First-principles data

## initially bare α-Al2O3(0001), after replacing 5.1 O per nm² by S, 1.37 nm² surface cell
r2SCAN+rVV10 results
remark: a rebuilt layer, which a real surface needn't reach; from a provisional projection
bond-averaged S-Al ICOHP for added S atoms with Al coordination number 3: -4.91 eV
ICOBI-derived mean bond order of S–Al bonds formed by added S having 3 Al in the first coordination shell: 0.67